DFT results

low-density a-InGaZnO4 (ρ = 5.53 g/cm³), O atom (bonded to 2 In and 1 Ga at 1.88 to 2.22 Å), defect-free, melt-quenched sample 2 by HSE06 on r2SCAN geometries (remark: such values missed their lab check; a learned potential made the glass) => ¹⁷O QCC (C_Q) -3.86 MHz